First-principles data

Compound  Symmetry  System  Theory  Result
hexagonal Co₂MoVP₄  P-6m2  -1.5% strain applied along the [0001] axis  MACE-MPA-0 (machine-learned potential)  average volume per atom 12.5 Å³/atom
rhombohedral Sn₂CGe  R3m  -  PBE  average volume per atom 22.9 Å³/atom
LaIrSi3  I4mm  -3% biaxial strain in the (001) plane, other dimensions held  PBEsol  lowest optical phonon frequency at Γ (imaginary shown as negative) 124.3 1/cm
orthorhombic PbSiC₂  Pmm2  using the GeSiC₂ cell parameters  PBEsol  theoretical bandgap 0.00 eV